[HSE06] covellite CuS: density of electronic states g(E) within roughly 0.4 eV on either side of the Fermi level = 0.242 states/eV per atom
[r2SCAN+D3(BJ)-ATM] karelianite (V2O3): density of electronic states g(E) within roughly 0.4 eV on either side of the Fermi level = 0.471 states/eV per atom, spin polarization P close to the Fermi level = 99.20 %, largest local magnetic moment (spin contribution) = 1.659 μ_B; vs expt.: ordered moment = 1.2 μB (for V)